Simulation summary

## Fe$_2$Ga$_3$ [P$\bar{3}$m1]
DFT (r2SCAN) results
elastic constant C13: 33.27 GPa
elastic constant C33: 283.5 GPa
elastic constant C44: 53.61 GPa
largest spin moment on one atom: 2.462 μB
orbital moment of the most magnetic element: 0.057 μB
Poisson's ratio (Hill average): 0.254

## Cu$_2$Pt [P$\bar{3}$m1]
DFT (LDA) results
elastic constant C13: 150.2 GPa
elastic constant C33: 356.5 GPa
elastic constant C44: 62.92 GPa
Poisson's ratio (Hill average): 0.337
longitudinal speed of sound in a polycrystal: 4.944 km/s
transverse speed of sound in a polycrystal: 2.451 km/s